Calculated properties

Q: What does DFT-r2SCAN give for Ti3Cu2Al (P4/mmm)?
A: The heat of formation is -0.2 eV/atom.

Q: What does mBJ give for BeOsGe (I4mm) (remark: doubtful)?
A: The orientationally averaged effective hole mass (harmonic average) is 0.181 m0.